Simulation summary

Q: What does r²SCAN give for a Ga dangling bond (backed by three N) with Ge in place of the Ga near the interface of Si3N4 on the polar faces of Al0.25Ga0.75N (0.6 Å into the Al0.25Ga0.75N from interface 1, the metal face, (0001), of Al0.25Ga0.75N against Si3N4) (remark: one site in one model; one charge is only metastable; the carrier is trapped on other atoms nearby; the same calculation in HSE06 missed its lab check)?
A: The transition level above valence band of Al0.25Ga0.75N (0/-1) is 3.35 eV and the transition level above valence band of Al0.25Ga0.75N (-1/-2) is 3.67 eV.

Q: What does HISS give for interstitial O near the SiO2/Al0.25Ga0.75N interfaces on both polar faces (2.4 Å into the Al0.25Ga0.75N from interface 2, the N face, (000-1), of Al0.25Ga0.75N against SiO2, bonded to 2 Al + 2 Ga at charge +2, bonded to 2 Al + 1 Ga at charge -2) (remark: one site in one model; a metastable level in HSE06; includes a wider rearrangement of the stack; not converged with the cell's size; an unsure charge correction; the same calculation in HSE06 missed its lab check)?
A: The transition level above valence band of Al0.25Ga0.75N (-1/-2) is 2.33 eV.